Computed values

| Compound | Case | Method | Remark | Quadrupole coupling C_Q of ¹¹⁵In [MHz] |
|---|---|---|---|---|
| amorphous InGaZnO4 quenched at 270 K/ps | In atom (bonded to 4 O; to 6 O without the defect; 3.71 Å from the defect) at interstitial H (charge +1; as a hydroxyl; nearest metals Zn at 2.6 Å, Zn at 2.6 Å, Zn at 2.7 Å, In at 2.9 Å and Ga at 3.1 Å) | LAK on r²SCAN geometries | such values missed their lab check, which had only other elements; a learned potential made the glass | 240 |